{"formula": "orthorhombic VFeB3", "sg": "Cmcm, no. 63", "xc": "r2SCAN + SOC", "mL(V) with spins along the c direction [μ_B]": -0.001, "mL(Fe) with spins along the c direction [μ_B]": 0.019, "orbital moment μL of V for b-axis magnetisation [μ_B]": -0.005, "orbital moment μL of Fe for b-axis magnetisation [μ_B]": 0.025}
{"formula": "hexagonal NpHBr2", "sg": "P6_3/mmc, no. 194", "xc": "r2SCAN+rVV10", "calculated E_gap [eV]": 1.7}
{"formula": "rhombohedral BaSrMgPd", "sg": "R3m, no. 160", "xc": "r2SCAN+rVV10", "ρ × λ (worst axis) [×10⁻¹⁶ Ω m²]": 99.1}
{"formula": "rhombohedral lanthanum aluminate", "sg": "R-3c, no. 167", "case": "complex formed by a missing Al atom and a missing O atom", "xc": "PBE0", "remark": "the host may rearrange around v_Al–v_O(+3); the host may rearrange around v_Al–v_O(+2); a level of v_Al–v_O may be missing", "triple donor level (2+/3+) above Ev [eV]": 0.85}
{"formula": "orthorhombic Ba2Nb2O7", "sg": "Cmc2_1, no. 36", "case": "missing O atom, site 4a at 0 0.3 0.21", "xc": "r2SCAN with HSE06 band edges", "remark": "further charges may be stable", "double donor level (1+/2+) below Ec [eV]": 0.58}
{"formula": "BaNiIrP2", "sg": "I-4m2", "case": "193Ir Mössbauer spectrum", "xc": "r²SCAN", "electric quadrupole splitting at the iridium nucleus [mm/s]": 0.22, "EFG Vzz (Ir) [×10²¹ V/m²]": 1.44, "ηQ(Ir)": 0.00}
{"formula": "LaMg2H7", "sg": "P41212", "xc": "GW (G0W0@r2SCAN)", "calculated E_gap [eV]": 4.2}
{"formula": "hexagonal CaScAu2Si2", "sg": "P-6m2, no. 187", "case": "Au-197 Moessbauer spectrometry", "xc": "r²SCAN", "electric quadrupole splitting at the gold nucleus [mm/s]": 3.29, "EFG Vzz (Au) [×10²¹ V/m²]": 31.0, "ηQ(Au)": 0.00}
{"formula": "tetragonal Mn2FeSi", "sg": "I4/mmm, no. 139", "xc": "r2SCAN + SOC", "magnetocrystalline anisotropy energy per unit volume [MJ/m³]": -0.69, "magnetic anisotropy energy (MAE) [meV per magnetic atom]": -0.070}
{"formula": "monoclinic Ag2SiTe3", "sg": "Cc, no. 9", "xc": "r2SCAN+rVV10", "root-mean-square displacement of Ag along one axis at 0 K [Å]": 0.057, "root-mean-square displacement of Si along one axis at 0 K [Å]": 0.053, "root-mean-square displacement of Te along one axis at 0 K [Å]": 0.044}
{"formula": "tetragonal Ti2FeNi", "sg": "P4/mmm, no. 123", "xc": "r2SCAN + SOC", "magnetocrystalline anisotropy energy per unit volume [MJ/m³]": -0.18, "magnetic anisotropy energy (MAE) [meV per magnetic atom]": -0.061}
{"formula": "tetragonal NaSr2AmTi4O12", "sg": "P-42m, no. 111", "xc": "r²SCAN", "average volume per atom [A^3/atom]": 12}
{"formula": "orthorhombic BaGaF5", "sg": "P2_12_12_1, no. 19", "case": "O replacing F, site 4a at 0.02 0.86 0.0, in the growth that favours it most", "xc": "r2SCAN with HSE06 band edges", "formation energy (charge +2, Fermi level at VBM) [eV]": -1.06}
{"formula": "tetragonal ZrIrPdGa", "sg": "I-4m2, no. 119", "case": "Ir-193 Moessbauer spectrometry", "xc": "r²SCAN", "electric quadrupole splitting at the iridium nucleus [mm/s]": -1.96, "EFG Vzz (Ir) [×10²¹ V/m²]": -12.7, "ηQ(Ir)": 0.00}
{"formula": "hexagonal La2O3", "sg": "P-3m1", "case": "Pt on La's site, in the growth that favours it most", "xc": "r2SCAN with HSE06 band edges", "remark": "further charges may be stable", "formation energy (charge +3, Fermi level at VBM) [eV]": -1.87, "formation energy (charge +2, Fermi level at VBM) [eV]": -1.15, "formation energy (charge +1, Fermi level at VBM) [eV]": -0.06}
{"formula": "seligmannite (PbCuAsS3)", "case": "on the r2SCAN structure", "xc": "G0W0@PBE", "calculated Eg (direct) [eV]": 1.74, "measured": "band gap = 1.31 eV (orthorhombic)"}
{"formula": "tetragonal Ni4PdPt4", "sg": "I4/mmm, no. 139", "xc": "r2SCAN + SOC", "mL(Ni) with spins along the c direction [μ_B]": 0.033, "mL(Pd) with spins along the c direction [μ_B]": 0.014, "mL(Pt) with spins along the c direction [μ_B]": 0.054, "orbital moment μL of Ni for spins parallel to the a axis [μ_B]": 0.040, "orbital moment μL of Pd for spins parallel to the a axis [μ_B]": 0.006}
{"formula": "HgBeTe2", "sg": "I-42d", "case": "Hg vacancy", "xc": "HSE06", "remark": "further charges may be stable", "transition level (0/2+) above Ev [eV]": 0.05, "transition level (0/2+) below Ec [eV]": 1.86}
{"formula": "Sr8Cu3In4N5", "sg": "Immm", "case": "holes", "xc": "r2SCAN + SOC", "remark": "The undoped crystal's own electrons and holes change the coefficient by 10 μV/K or more up to 10²⁰ per cm³ at 300 K, up to 10²¹ at 600 K and up to 10²¹ at 900 K, and the second set's often at heavier doping and lower temperature too. Those values, of which some even have their sign reversed, hang on the overlap, and on giving electrons and holes the same relaxation time. r2SCAN can close a real gap", "Seebeck coefficient S at T = 600 K and doping concentration 1e+18 cm⁻³ [μV K⁻¹]": -4, "Seebeck coefficient S at T = 600 K and doping concentration 1e+19 cm⁻³ [μV K⁻¹]": -3, "Seebeck coefficient S at T = 600 K and doping concentration 1e+20 cm⁻³ [μV K⁻¹]": -1, "Seebeck coefficient S at T = 600 K and doping concentration 1e+21 cm⁻³ [μV K⁻¹]": 24}
{"formula": "tetragonal Sr5Si2Sb", "sg": "I4/mcm, no. 140", "xc": "r²SCAN", "net magnetic moment μ [μB/atom]": 0.0}
{"formula": "triclinic Fe4Ni7Cu", "sg": "P-1, no. 2", "xc": "r2SCAN + SOC", "magnetic anisotropy energy (MAE) [meV per magnetic atom]": 0.016}
{"formula": "tetragonal CrRu5Si4", "sg": "P4/mmm, no. 123", "xc": "r2SCAN + SOC", "mL(Cr) with spins along the c direction [μ_B]": -0.002, "orbital moment μL of Cr for spins parallel to the a axis [μ_B]": -0.009}
{"formula": "orthorhombic Ni14PtAl", "sg": "Amm2, no. 38", "xc": "r2SCAN + SOC", "magnetocrystalline anisotropy energy per unit volume [MJ/m³]": 0.30, "magnetic anisotropy energy (MAE) [meV per magnetic atom]": 0.024, "anisotropy field [T]": 1.2, "dimensionless magnetic hardness (κ)": 0.96, "BH_max limit [kJ/m³]": 81}
{"formula": "tetragonal LaCeAg2O2Se2", "sg": "P4mm, no. 99", "xc": "HSE06", "calculated Eg (direct) [eV]": 2.16}
{"formula": "Ba2AuSn", "sg": "P4/mmm", "case": "197Au Mössbauer spectrum", "xc": "r²SCAN", "electric quadrupole splitting at the gold nucleus [mm/s]": 0.22, "EFG Vzz (Au) [×10²¹ V/m²]": 2.12, "ηQ(Au)": 0.00}
{"formula": "EuThV2O8", "sg": "I-4m2", "xc": "r2SCAN+U", "energy width of the spin-wave spectrum [meV]": 0.75}
{"formula": "Er3Os", "sg": "Pnma", "case": "189Os Mössbauer spectrum", "xc": "r²SCAN", "quadrupole coupling eQV_zz at the Os site [mm/s]": 9.74, "EFG Vzz (Os) [×10²¹ V/m²]": 13.7, "ηQ(Os)": 0.19}
{"formula": "trigonal ZrFe2P2", "sg": "P-3m1, no. 164", "xc": "r2SCAN + SOC", "local orbital moment on Fe with [0.50 1 −0.14] as the spin quantisation axis [μ_B]": 0.056, "orbital moment μL of Fe for spins parallel to the a axis [μ_B]": 0.052}
{"formula": "CeAuPb", "sg": "P63/mmc", "xc": "r²SCAN", "occupation n_6s per Pb atom": 1.5, "EF-referenced center of mass of the occupied Pb 6s partial DOS [eV]": -9.06, "occupation n_6p per Pb atom": 3.0, "EF-referenced center of mass of the occupied Pb 6p partial DOS [eV]": -2.34}
{"formula": "tetragonal SrMg3SiN4", "sg": "I4_1/a, no. 88", "case": "O replacing N, site 16f at 0.09 0.09 0.95, in the growth that favours it most", "xc": "r2SCAN with HSE06 band edges", "formation energy (EF = Eg/2) [eV]": 0.37}
{"formula": "orthorhombic MgPtCuAu", "sg": "Pmmm, no. 47", "xc": "r²SCAN", "EFG Vzz (Au) [×10²¹ V/m²]": 21.9, "ηQ(Au)": 0.45}
{"formula": "triclinic ZnMn2GaO6", "sg": "P1, no. 1", "xc": "r2SCAN+U", "√⟨u_a²⟩ of Ga at 298 K [Å]": 0.061, "rms displacement of Ga along the b axis at 298 K [Å]": 0.062, "root-mean-square displacement of gallium along the c axis at 298 K [Å]": 0.063, "√⟨u_a²⟩ of O at 298 K [Å]": 0.069, "rms displacement of O along the b axis at 298 K [Å]": 0.068, "root-mean-square displacement of oxygen along the c axis at 298 K [Å]": 0.071}